Simulation summary

crystal & symmetry & functional & calculated band gap [eV] \\
\hline
Ag3In4AsS6 & R3, No. 146 & r2SCAN meta-GGA & 0.8 \\